Computed values

Task: estimate the r2SCAN+rVV10 result for a surface N atom (bonded to 2 Si, and to Si of the adsorbate; 0.2 Å below the adsorbate-free surface's top heavy atom) beside reacted SiH2I2 (split into H2ISi (on N and Si) and I (on Si)) on bare (0001)-oriented β-Si3N4 surface (θ = 0.67 nm⁻²) (remark: the surface is metastable, as it has a lower form; other products may be lower).
Answer: smallest bond length d(N–Si) 1.74 Å, longest N–Si bond length 1.76 Å and r(N_surf–Si_ads) 1.72 Å